Computed values

PBEsol+D3 gives a neutral In vacancy defect (Vac_In) in tetragonal ordered LiIn0.5Al0.5Se2 [I-42m] (40 atoms per supercell) a calculated widest gap near the Fermi level of 0.860 eV and a calculated gap between filled and empty levels of 0.208 eV.

SCAN+rVV10 predicts that Lu3TeSe2H3 [R32] has a formation energy of -1.38 eV per atom.

r2SCAN+rVV10 predicts that Sn at the Al position (Sn_Al) (site 2 of 3) in orthorhombic Al4Cu3PtLa2 [C222] (sublattice concentration 1/12) has a substitution energy of -0.29 eV.

DFT-HSE06 predicts that a neutral Sc-on-In antisite in Sc3Ru2In3 [P31m] (24-atom cell) has a density of states within about 0.4 eV of the Fermi level of 0.516 states/eV per atom.

DFT-r2SCAN gives rhombohedral RhCsSe2 [R3m] a hole mass (harmonic mean over directions) of 1.196 m_e.

DFT (LDA) predicts that a neutral N vacancy (2-fold site) in HPN2 [P212121] (32-atom cell) has a net spin moment of the cell of 1 μB and a largest spin moment on one atom of 0.382 μB.

DFT-r2SCAN gives a neutral As vacancy (site 1 of 3) in Sr2MgCu3As4 [P-4m2] (40-atom cell) a mean outward shift of the defect site's first shell of neighbours of 0.108 Å and a largest shift of a host atom of 0.161 Å.

N12 predicts that cubic ZnCu5O8 [F-43m] has a density of states within about 0.4 eV of the Fermi level of 0.630 states/eV per atom, a spin polarisation near the Fermi level of 32.13 % and a largest spin moment on one atom of 0.632 μB.

BEEF-vdW gives P at the O position (P_O) (site 4 of 5) in triclinic LiHFeAsO5 [P-1] (sublattice concentration 1/20) (remark: not the ground state; doubtful: it includes the strain energy of another functional's geometry) a substitution energy of 4.12 eV.

r2SCAN+D3(BJ) gives Pb substituting for Sn (next to 6 Se) in HfSnS2Se2 [P3m1] (1 in 8) a calculated gap between filled and empty levels of 0.146 eV.

DFT-PBEsol gives a neutral Ag vacancy defect (Vac_Ag) (site 2 of 3) in orthorhombic AlAg5 [Pmmn] (aluminum-rich, 24 atoms/cell) a formation energy of 0.84 eV.

DFT (LDA) predicts that cubic Cr [Pm-3n] has a density of states within about 0.4 eV of the Fermi level of 0.847 states/eV per atom.